Simulation summary

Ni₃Zn₃Ge (R-3m, rhombohedral) / PET-OMat-S (machine-learned potential) / G_H 39.15 GPa / Young's modulus (Voigt–Reuss–Hill average) 106.6 GPa / elastic stiffness coefficient c11 219.9 GPa / elastic stiffness coefficient c12 106.3 GPa / elastic stiffness coefficient c13 71.07 GPa / elastic stiffness coefficient c33 222.0 GPa
zinc metatitanate (ZnTiO₃) (Cmc2₁, orthorhombic) / rigid-ion Morse (force field) (remark: doubtful: it relaxed to a cell whose proportions differ from the given one's by over 8%) / G_H 86.10 GPa / Young's modulus (Voigt–Reuss–Hill average) 222.8 GPa / energy relative to the R-3 phase -14.74 meV/atom / ν_VRH 0.294 / polycrystalline P-wave velocity 7.529 km/s / shear sound speed (polycrystalline) 4.069 km/s
CaAg₂GeS₄ (I222, orthorhombic) / LDA / G_H 15.00 GPa / Young's modulus (Voigt–Reuss–Hill average) 41.49 GPa / ν_VRH 0.383 / polycrystalline P-wave velocity 4.109 km/s / shear sound speed (polycrystalline) 1.792 km/s / elastic Debye temperature θ_D 220.9 K
V₃WAl₂C₂ (P3m1, trigonal) / PET-OMat-S (machine-learned potential) / G_H 121.1 GPa / Young's modulus (Voigt–Reuss–Hill average) 294.7 GPa / elastic stiffness coefficient c11 328.3 GPa / elastic stiffness coefficient c12 79.50 GPa / elastic stiffness coefficient c13 109.7 GPa / elastic stiffness coefficient c33 305.3 GPa
Cs₃TeO₄Cl (P-43m, cubic) / MACE-MPA-0 (machine-learned potential) / G_H 6.45 GPa / Young's modulus (Voigt–Reuss–Hill average) 16.50 GPa / elastic stiffness coefficient c11 25.74 GPa / elastic stiffness coefficient c12 5.78 GPa / elastic stiffness coefficient c44 4.78 GPa / ν_VRH 0.279
TaTi₂Co₉ (P-3m1, trigonal) / MACE-MPA-0 (machine-learned potential) / G_H 87.96 GPa / Young's modulus (Voigt–Reuss–Hill average) 230.5 GPa / highest Γ-point phonon frequency of the simulation cell 280.0 1/cm / ν_VRH 0.310 / polycrystalline P-wave velocity 5.829 km/s / shear sound speed (polycrystalline) 3.057 km/s
MgHg₅S₅Se (Cm, monoclinic) / PBEsol / G_H 15.39 GPa / Young's modulus (Voigt–Reuss–Hill average) 42.39 GPa / highest Γ-point phonon frequency of the simulation cell 331.9 1/cm / ν_VRH 0.377 / polycrystalline P-wave velocity 3.368 km/s / shear sound speed (polycrystalline) 1.494 km/s
SrLa₂Hg₃ (P4/mmm, tetragonal) / PET-OMAD-S (machine-learned potential) / G_H 15.49 GPa / Young's modulus (Voigt–Reuss–Hill average) 41.87 GPa / elastic stiffness coefficient c11 55.89 GPa / elastic stiffness coefficient c12 42.18 GPa / elastic stiffness coefficient c13 41.53 GPa / elastic stiffness coefficient c33 61.78 GPa
NaCdSb (P6₃/mmc, hexagonal) / PBEsol / G_H 14.26 GPa / Young's modulus (Voigt–Reuss–Hill average) 36.13 GPa / elastic stiffness coefficient c11 85.74 GPa / elastic stiffness coefficient c12 37.65 GPa / elastic stiffness coefficient c13 16.40 GPa / elastic stiffness coefficient c33 15.27 GPa
HfTaGe4 (C2/m) / PET-OMat-S (machine-learned potential) / G_H 53.73 GPa / Young's modulus (Voigt–Reuss–Hill average) 139.3 GPa / ν_VRH 0.297 / polycrystalline P-wave velocity 4.239 km/s / shear sound speed (polycrystalline) 2.279 km/s / elastic Debye temperature θ_D 292.4 K
Nb3Zn2 (I4/mmm) / MACE-MPA-0 (machine-learned potential) / G_H 34.47 GPa / Young's modulus (Voigt–Reuss–Hill average) 94.91 GPa / elastic stiffness coefficient c11 180.3 GPa / elastic stiffness coefficient c12 112.8 GPa / elastic stiffness coefficient c13 90.36 GPa / elastic stiffness coefficient c33 206.9 GPa
Ba₃SeO₆ (R-3, rhombohedral) / PET-OMat-S+D3(BJ) (machine-learned potential) / G_H 26.61 GPa / Young's modulus (Voigt–Reuss–Hill average) 73.28 GPa / elastic stiffness coefficient c11 139.2 GPa / elastic stiffness coefficient c12 80.55 GPa / elastic stiffness coefficient c13 76.88 GPa / elastic stiffness coefficient c33 146.7 GPa
Ta₂CrCu (Fm-3m, cubic) / MACE-MPA-0 (machine-learned potential) / G_H 70.08 GPa / Young's modulus (Voigt–Reuss–Hill average) 192.1 GPa / elastic stiffness coefficient c11 306.3 GPa / elastic stiffness coefficient c12 218.7 GPa / elastic stiffness coefficient c44 96.01 GPa / ν_VRH 0.371
TiSn₃O₈ (C222, orthorhombic) / PBEsol / G_H 49.15 GPa / Young's modulus (Voigt–Reuss–Hill average) 134.0 GPa / highest Γ-point phonon frequency of the simulation cell 757.9 1/cm / energy relative to the composition-weighted average of TiO₂ and SnO₂ in their I41/amd forms 16.82 meV/atom / ν_VRH 0.363 / polycrystalline P-wave velocity 6.420 km/s
CdHgZn₄S₆ (P3m1, trigonal) / PET-OMat-S+D3(BJ) (machine-learned potential) / G_H 24.48 GPa / Young's modulus (Voigt–Reuss–Hill average) 65.59 GPa / elastic stiffness coefficient c11 97.98 GPa / elastic stiffness coefficient c12 51.22 GPa / elastic stiffness coefficient c13 46.95 GPa / elastic stiffness coefficient c33 132.2 GPa
ordered SbTeSe₀.₅S₀.₅ (P-1, triclinic) / PET-OMAD-S+D3(BJ) (machine-learned potential) / G_H 14.42 GPa / Young's modulus (Voigt–Reuss–Hill average) 38.61 GPa / highest Γ-point phonon frequency of the simulation cell 286.5 1/cm / ν_VRH 0.339 / polycrystalline P-wave velocity 3.015 km/s / shear sound speed (polycrystalline) 1.488 km/s
CsKLuInCl₆ (R3, rhombohedral) / PBEsol / G_H 4.56 GPa / Young's modulus (Voigt–Reuss–Hill average) 12.56 GPa / elastic stiffness coefficient c11 29.55 GPa / elastic stiffness coefficient c12 18.29 GPa / elastic stiffness coefficient c13 12.32 GPa
HfV₃N₄ (Pmm2, orthorhombic) / MACE-MPA-0 (machine-learned potential) / G_H 127.8 GPa / Young's modulus (Voigt–Reuss–Hill average) 329.1 GPa / ν_VRH 0.288 / polycrystalline P-wave velocity 7.062 km/s / shear sound speed (polycrystalline) 3.856 km/s / elastic Debye temperature θ_D 607.6 K
ilmenite-type CaPbO3 (R-3) / PBEsol / G_H 45.95 GPa / Young's modulus (Voigt–Reuss–Hill average) 121.4 GPa / elastic stiffness coefficient c11 200.5 GPa / elastic stiffness coefficient c12 108.8 GPa / elastic stiffness coefficient c13 71.41 GPa
PbRuF₆ (R-3, rhombohedral) / SevenNet-0 (machine-learned potential) / G_H 8.17 GPa / Young's modulus (Voigt–Reuss–Hill average) 18.96 GPa / elastic stiffness coefficient c11 17.31 GPa / elastic stiffness coefficient c12 -0.88 GPa / elastic stiffness coefficient c13 9.00 GPa / elastic stiffness coefficient c33 24.90 GPa
CsLiMgS₂ (I-4m2, tetragonal) / MACE-MPA-0+D3(BJ) (machine-learned potential) / G_H 19.30 GPa / Young's modulus (Voigt–Reuss–Hill average) 46.12 GPa / elastic stiffness coefficient c11 61.62 GPa / elastic stiffness coefficient c12 4.06 GPa / elastic stiffness coefficient c13 14.39 GPa / elastic stiffness coefficient c33 39.23 GPa
Ge₂P₃N (P2₁, monoclinic) / PET-OMAD-S (machine-learned potential) / G_H 40.18 GPa / Young's modulus (Voigt–Reuss–Hill average) 100.2 GPa / highest Γ-point phonon frequency of the simulation cell 786.1 1/cm / ν_VRH 0.247 / polycrystalline P-wave velocity 5.261 km/s / shear sound speed (polycrystalline) 3.048 km/s
BeMg₃Te₄ (I-42m, tetragonal) / MACE-MPA-0 (machine-learned potential) / G_H 15.90 GPa / Young's modulus (Voigt–Reuss–Hill average) 42.81 GPa / elastic stiffness coefficient c11 59.04 GPa / elastic stiffness coefficient c12 38.61 GPa / elastic stiffness coefficient c13 40.75 GPa / elastic stiffness coefficient c33 59.79 GPa
LaPdZn₂ (R3m, rhombohedral) / SevenNet-l3i5 (machine-learned potential) / G_H 15.32 GPa / Young's modulus (Voigt–Reuss–Hill average) 42.80 GPa / elastic stiffness coefficient c11 97.13 GPa / elastic stiffness coefficient c12 62.48 GPa / elastic stiffness coefficient c13 54.63 GPa / elastic stiffness coefficient c33 89.13 GPa
ZrVCo (Imma, orthorhombic) / MACE-MPA-0 (machine-learned potential) / G_H 49.03 GPa / Young's modulus (Voigt–Reuss–Hill average) 133.0 GPa / highest Γ-point phonon frequency of the simulation cell 212.2 1/cm / ν_VRH 0.356 / polycrystalline P-wave velocity 5.464 km/s / shear sound speed (polycrystalline) 2.581 km/s
PtZn₃ (P6₃/mmc, hexagonal) / PET-MAD-S 1.6 (machine-learned potential) / G_H 51.15 GPa / Young's modulus (Voigt–Reuss–Hill average) 134.4 GPa / elastic stiffness coefficient c11 195.9 GPa / elastic stiffness coefficient c12 84.16 GPa / elastic stiffness coefficient c13 83.45 GPa / elastic stiffness coefficient c33 191.0 GPa
Ni₈B₃C (P422, tetragonal) / SevenNet-l3i5 (machine-learned potential) / G_H 74.44 GPa / Young's modulus (Voigt–Reuss–Hill average) 203.5 GPa / elastic stiffness coefficient c11 422.4 GPa / elastic stiffness coefficient c12 243.5 GPa / elastic stiffness coefficient c13 191.1 GPa / elastic stiffness coefficient c33 280.6 GPa
KAuH₂ (R-3m, rhombohedral) / PET-MAD-S 1.6 (machine-learned potential) (remark: doubtful: it relaxed to a cell whose proportions differ from the given one's by over 8%) / G_H 6.16 GPa / Young's modulus (Voigt–Reuss–Hill average) 16.01 GPa / elastic stiffness coefficient c11 24.65 GPa / elastic stiffness coefficient c12 4.35 GPa / elastic stiffness coefficient c13 11.42 GPa / elastic stiffness coefficient c33 16.58 GPa
Cd₅HgTe₆ (P31m, trigonal) / Stillinger-Weber (force field) / G_H 18.95 GPa / Young's modulus (Voigt–Reuss–Hill average) 49.50 GPa / elastic stiffness coefficient c11 69.16 GPa / elastic stiffness coefficient c12 30.95 GPa / elastic stiffness coefficient c13 27.60 GPa / elastic stiffness coefficient c33 72.53 GPa
TiCuAl2 (Fm-3m) / PET-OMat-S (machine-learned potential) / G_H 28.72 GPa / Young's modulus (Voigt–Reuss–Hill average) 79.31 GPa / elastic stiffness coefficient c11 130.2 GPa / elastic stiffness coefficient c12 100.9 GPa / elastic stiffness coefficient c44 44.99 GPa / ν_VRH 0.381
Ba₂MgS₂I₂ (I4/mmm, tetragonal) / PET-OMat-S+D3(BJ) (machine-learned potential) / G_H 19.79 GPa / Young's modulus (Voigt–Reuss–Hill average) 50.06 GPa / elastic stiffness coefficient c11 70.72 GPa / elastic stiffness coefficient c12 27.95 GPa / elastic stiffness coefficient c13 17.59 GPa / elastic stiffness coefficient c33 55.68 GPa
In₆P₄SbAs (Cm, monoclinic) / PET-MAD-S 1.6+D3(BJ) (machine-learned potential) / G_H 26.51 GPa / Young's modulus (Voigt–Reuss–Hill average) 69.40 GPa / highest Γ-point phonon frequency of the simulation cell 325.7 1/cm / energy relative to the composition-weighted average of In₃P₂As and In₃P₂Sb in their Cm forms 2.089 meV/atom / ν_VRH 0.309 / Vickers hardness predicted by an empirical model 4.003 GPa